First-principles data

Formula & Symmetry & Case & Method & Remark & Result & measured \\
\hline
cubic YPdLi4 & F-43m, no. 216 & - & DFT (r2SCAN) & - & mean density of states in a window of roughly ±0.2 eV centred on E_F 0.827 states/eV per atom; orientationally averaged unscreened plasma frequency 3.991 eV; direction-averaged ρλ 11.91 10⁻¹⁶ Ω m² & - \\
rhombohedral Ti2NiAl3 & R-3m, no. 166 & - & MS-B86bl & - & formation energy -0.48 eV atom⁻¹ & - \\
trigonal KAsS2 & P-3m1, no. 164 & - & AM05 & - & conduction-band effective mass 0.21 m_e & - \\
trigonal KPtO6I & P312, no. 149 & under biaxial strain of +0.75% in the (11-20) plane & DFT (r2SCAN) & - & V/N 15.7 A^3/atom & - \\
cubic GaVO4 & F-43m, no. 216 & - & LDA+U & doubtful & conduction-band effective mass 5.27 m_e & - \\
Na2La2SSe3 & P3m1 & - & DFT-PBEsol & - & elastic tensor component C13 19.21 GPa; elastic tensor component C33 58.37 GPa; elastic tensor component C44 7.34 GPa; Poisson's ratio (Hill) 0.318; polycrystalline longitudinal sound velocity 3.608 km s⁻¹; speed of sound (shear waves, polycrystal) 1.865 km s⁻¹ & - \\
orthorhombic SrCuO2 & - & under 5 GPa pressure & optB88-vdW & - & V/N 14.0 A^3/atom & - \\
zircon-type LuVO4 & I41/amd, no. 141 & +2.4% [001] uniaxial strain, lateral dimensions fixed & r2SCAN+D3(BJ)-ATM+SOC & - & calculated direct band gap 3.254 eV & unstrained LuVO4 (I41/amd): band gap 3.8 eV (single crystal) \\